Compound	Case	Method	Remark	Result
bilayer of MoSSe (S-Mo-Se from the bottom) on MoSe2 sliding from AbA BaB to AbA CbC stacking	sites lettered from the bottom, anions in capitals, strained to a common lattice	rev-vdW-DF2	not checked against measurements	in-plane lattice constant 3.259 angstrom; change in the vacuum-to-vacuum electric potential difference, top minus bottom -21.4 mV; switchable P_2D (half the absolute change in vertical dipole per area) 0.095 pC/m
antiparallel SnSe2 bilayer undergoing an interlayer translation from the AbC AcB to the AbC BaC registry	at -4% biaxial strain, sites lettered from the bottom, anions in capitals	DFT-LDA	not checked against measurements	a (fixed at the monolayer value for the given strain) 3.620 angstrom; change in the vacuum-to-vacuum electric potential difference, top minus bottom -38.5 mV; switchable P_2D (half the absolute change in vertical dipole per area) 0.171 pC/m; barrier to relative in-plane translation of the layers 21.51 meV per unit cell; lateral sliding barrier divided by the in-plane cell area 1.895 meV Å⁻²; maximum shear stress along the interlayer sliding path 463 MPa
stack of α-In2Se3 (fourfold side down), α-In2Se3 (fourfold side up) and α-In2Se3 (fourfold side down) (bottom to top) in AbBcA CaBbC AbBcA stacking	sites lettered from the bottom, anions in capitals	rev-vdW-DF2	not checked against measurements	in-plane lattice constant held at the single-layer value 4.057 angstrom; interlayer binding energy per interface 16.32 meV Å⁻²; change in electrostatic potential from the bottom vacuum to the top vacuum -1166.3 mV; out-of-plane 2D polarisation (positive upwards) -10.327 pC/m
WSe2 with 4 layers stacked AbA, CaC, AbA, BaB from the bottom up	sites lettered from the bottom, anions in capitals	optB86b-vdW	not checked against measurements	in-plane lattice constant held at the single-layer value 3.297 angstrom; interlayer binding energy per interface 24.99 meV Å⁻²; change in electrostatic potential from the bottom vacuum to the top vacuum -0.1 mV; out-of-plane 2D polarisation (positive upwards) -0.001 pC/m
5-layer stack of WS2 in AbA BcB AbA BcB CbC stacking	sites lettered from the bottom, anions in capitals	optB86b-vdW	not checked against measurements	in-plane lattice constant held at the single-layer value 3.168 angstrom; interlayer binding energy per interface 25.18 meV Å⁻²; change in electrostatic potential from the bottom vacuum to the top vacuum -57.5 mV; out-of-plane 2D polarisation (positive upwards) -0.509 pC/m
two-layer H-MoTe2 slab in parallel orientation shearing from AbA-BcB to AbA-CaC stacking order	under a vertical pressure of 8 GPa, sites lettered from the bottom, anions in capitals	r2SCAN+rVV10	not checked against measurements	in-plane lattice constant held at the single-layer value 3.536 angstrom; change in the vacuum-to-vacuum electric potential difference, top minus bottom 268.0 mV; switchable P_2D (half the absolute change in vertical dipole per area) 1.187 pC/m; barrier to relative in-plane translation of the layers 85.20 meV per unit cell; lateral sliding barrier divided by the in-plane cell area 7.867 meV Å⁻²; maximum shear stress along the interlayer sliding path 1920 MPa
monolayer In2S3 in the α-In2Se3 structure	at +2% biaxial strain, relaxed from a polar start, fourfold metal below and sixfold above	DFT-LDA	not checked against measurements	in-plane lattice constant 3.902 angstrom; thickness between the outermost atomic planes 6.21 angstrom; height of the middle anion above the metals' mean 0.405 Å; out-of-plane 2D polarisation (positive upwards) -13.29 pC/m; change in electrostatic potential from the vacuum below to the vacuum above -1.501 V; mean in-plane 2D stress (positive if tensile) 2.15 N/m
4-layer MoSe2 slab with stacking order AbA-CaC-AbA-BcB	sites lettered from the bottom, anions in capitals	optB86b-vdW	not checked against measurements	in-plane lattice constant held at the single-layer value 3.291 angstrom; interlayer binding energy per interface 24.97 meV Å⁻²; change in electrostatic potential from the bottom vacuum to the top vacuum -52.3 mV; out-of-plane 2D polarisation (positive upwards) -0.463 pC/m
3-layer stack of BN in Ab Ca Ab stacking	sites lettered from the bottom, anions in capitals	optB86b-vdW	not checked against measurements	in-plane lattice constant held at the single-layer value 2.510 angstrom; interlayer binding energy per interface 24.99 meV Å⁻²; change in electrostatic potential from the bottom vacuum to the top vacuum 0.0 mV; out-of-plane 2D polarisation (positive upwards) 0.000 pC/m
antiparallel bilayer of CdBr2 on InSe sliding from AbbA BaC to AbbA CbA stacking	sites lettered from the bottom, anions in capitals, strained to a common lattice	r2SCAN+rVV10	not checked against measurements	in-plane lattice constant 3.991 angstrom; equi-biaxial in-plane strain ε∥ in InSe -0.35 %; equi-biaxial in-plane strain ε∥ in CdBr2 0.64 %; change in the vacuum-to-vacuum electric potential difference, top minus bottom 12.9 mV; switchable P_2D (half the absolute change in vertical dipole per area) 0.057 pC/m; interlayer binding energy (in AbbA BaC stacking) 12.98 meV/Å²
a stack of WS2, MoS2 and WS2 (bottom to top) in AbA BcB CbC stacking	sites lettered from the bottom, anions in capitals, strained to a common lattice	DFT-LDA	not checked against measurements	in-plane lattice constant 3.127 angstrom; change in electrostatic potential from the bottom vacuum to the top vacuum -83.6 mV; out-of-plane 2D polarisation (positive upwards) -0.740 pC/m
5-layer stack of MoS2 in AbA CaC BcB CaC AbA stacking	sites lettered from the bottom, anions in capitals	DFT-LDA	not checked against measurements	in-plane lattice constant held at the single-layer value 3.120 angstrom; change in electrostatic potential from the bottom vacuum to the top vacuum 0.0 mV; out-of-plane 2D polarisation (positive upwards) 0.000 pC/m
4-layer stack of InSe in AbbA BccB AbbA BaaB stacking	sites lettered from the bottom, anions in capitals	optB86b-vdW	not checked against measurements	in-plane lattice constant held at the single-layer value 4.022 angstrom; interlayer binding energy per interface 18.72 meV Å⁻²; change in electrostatic potential from the bottom vacuum to the top vacuum -2.3 mV; out-of-plane 2D polarisation (positive upwards) -0.020 pC/m
antiparallel ZrSe2 bilayer undergoing an interlayer translation from the AbC AcB to the AbC BaC registry	at -4% biaxial strain, sites lettered from the bottom, anions in capitals	rev-vdW-DF2	not checked against measurements	a (fixed at the monolayer value for the given strain) 3.618 angstrom; monolayer 2D elastic constant C11 81.6 N/m; monolayer 2D elastic constant C12 23.6 N/m
a stack of MoSe2, WSe2 and WSe2 (bottom to top) in AbA CaC AcA stacking	sites lettered from the bottom, anions in capitals, strained to a common lattice	DFT-LDA	not checked against measurements	in-plane lattice constant 3.250 angstrom; change in electrostatic potential from the bottom vacuum to the top vacuum 112.6 mV; out-of-plane 2D polarisation (positive upwards) 0.997 pC/m
antiparallel PtS2 bilayer undergoing an interlayer translation from the AbC AcB to the AbC BaC registry	at +2% biaxial strain, sites lettered from the bottom, anions in capitals	r2SCAN+rVV10	not checked against measurements	a (fixed at the monolayer value for the given strain) 3.598 angstrom; change in the vacuum-to-vacuum electric potential difference, top minus bottom -200.6 mV; switchable P_2D (half the absolute change in vertical dipole per area) 0.888 pC/m; Eb 19.92 meV Å⁻²; barrier to relative in-plane translation of the layers 25.12 meV per unit cell; lateral sliding barrier divided by the in-plane cell area 2.241 meV Å⁻²